DFT results

According to PBEsol, the (100) surface of CaSc2O4 (space group Fd-3m) has a surface formation energy of 0.9 J m-2.
According to r²SCAN, a (100)-oriented surface of Al1 As12 Ga3 In8 (space group #82) has a surface formation energy of 0.9 J m-2.
According to r²SCAN+rVV10, the (120) surface of TlO(OH) (space group Pmn21) has a surface formation energy of 0.9 J m-2.
According to PBEsol, a (11-2)-oriented surface of N18 Ta35 W1 (space group #8) has a surface formation energy of 3.3 J m-2.
At the r²SCAN level, a (331)-oriented surface of Au1 In1 Th1 (space group #216) (remark: may be polar) shows a surface formation energy of 1.4 J m-2.
According to r²SCAN, a (11-1)-oriented surface of Cd30 S11 Se21 Sn1 (space group #8) has a surface formation energy of 0.4 J m-2.
At the r²SCAN level, a (11-23)-oriented surface of Cu2 Hf1 Ni3 (space group #160) (treated as non-magnetic) shows a surface formation energy of 2.3 J m-2.
At the r²SCAN level, a (21-31)-oriented surface of Be1 O4 Si1 Zn1 (space group #146) shows a surface formation energy of 1.3 J m-2.